DFT results

compound	symmetry	system	theory	remark	result
w-aluminum nitride	-	Ca_Al-B_Al pair, charge +1, spin 1, about C1 symmetry, nucleus: N with 3 Al at 1.90 to 1.92 Å and 1 Ca at 2.25 Å, 3.15 Å from the atom with the most spin	HSE06	-	¹⁴N A-tensor eigenvalue of smallest magnitude -6.60 MHz; intermediate-magnitude principal value of the ¹⁴N hyperfine tensor -6.76 MHz; largest-magnitude principal component of the nitrogen-14 hyperfine interaction 46.2 MHz; core spin-polarisation contribution to the ¹⁴N Fermi contact term -17.5 MHz
zinc-blende ZnS	F-43m	As_Zn	HSE06	-	photoluminescence linewidth at room temperature for recombination of a valence-band hole with the defect in charge state 0 0.51 eV
reaction HCOOH* → HCO* + OH* on Rh(111) precovered with 1.9 (MeCp) per nm²	-	surface cell area 1.57 nm²	harmonic transition-state theory on RPBE//rev-vdW-DF2	-	log10 of the reverse rate constant in s⁻¹ at 300 °C, per site at unit coverages 8.7
β-silicon nitride	-	Re_Si, charge 0, spin 1/2, about Cs symmetry, nucleus: N with 2 Si at 1.70 to 1.72 Å and 1 Re at 1.89 Å, 1.89 Å from the atom with the most spin	DD-PBE0 on HSE06 geometries	-	isotropic ¹⁴N hfcc -2.45 MHz; ¹⁴N anisotropic hyperfine constant b (A∥ = a + 2b) 0.30 MHz; CQ(¹⁴N) 0.77 MHz; ∫(ρ↑ − ρ↓) dV over the atom's Voronoi cell 0.001 electrons
TiN(111) with NH adsorbed at 100% of the lattice positions that the next N atoms would occupy	-	F atom (in F2HN, which has no bond to the surface; bonded to N; one of 2 alike) of reacted NF3 (split into F2HN (with H from the slab, with no bond to the surface) and F (on Ti)), adsorbed at a surface density of 1.08 × 10¹⁴ per cm²	r2SCAN ΔSCF on r2SCAN+rVV10 geometries	not checked against measurements; an idealized termination; other products may be lower; a charge-transfer final state, so the main line may lie higher	ΔBE(F 1s) vs. F bonded to N in NF3(g) (adsorbate-free surface work function Φ added) -5.83 eV; F 1s BE shift due to final-state effects, referenced to F bound to N in NF3 vapor (WF of the adsorbate-free surface added to the BE) -3.31 eV
Al3Ru2	I4/mmm	unsupported 0.66-nm-thick nanosheet with (101) faces, made, [1-1-1] transport at 300 K, 11-atomic-layer slab with two Al-terminated surfaces, each cleaved 0.58 Å above the underlying Al layer	PBEsol on rescaled r2SCAN geometries	not checked against measurements	width-normalised Sharvin conductance GSh/W 3.35 G₀/nm; ballistic conductance per unit cross-sectional area 0.393 ×10¹⁵ S/m²; area-normalized ballistic conductance relative to bulk 1.18; relative conductivity σ/σ_bulk (constant-τ approximation, same τ for both) 1.06
HCl* on Si-terminated IrSi(011) (b < a < c) at a preadsorbed F coverage of 12.7 nm⁻²	-	surface cell area 1.57 nm²	RPBE//rev-vdW-DF2	the same calculation in rev-vdW-DF2 missed its lab check on clean surfaces; the surface itself rearranges; the layer rearranges into a lower form than its reference; the layer has a lower arrangement that the search missed; the search may have missed a lower arrangement of the layer; may include a further rebuilding of the surface; the layer is metastable	E_ads (negative if bound) 0.02 eV; ΔΔE_ads vs. clean surface (positive = weaker binding) 0.02 eV
one H2 molecule on free-standing monolayer 1H-MoSe2 with a vacancy of one Mo and three of its Se neighbours (cut from the upper face)	-	chemisorbed in dissociated form	r2SCAN+rVV10	the defect has reconstructed, with an atom moved to another site; one such state, which may not be the lowest	height of its centre of mass above the sheet's mid-plane 0.49 Å; lateral center-of-mass offset from the defect center 1.88 Å; Bader charge of the molecule's atoms together -0.65 e; minimum distance between H of the molecule and Mo of the sheet 1.86 Å; H-H distance between the molecule's formerly bonded atoms 2.322 Å; maximum displacement magnitude u_max among sheet atoms 0.45 Å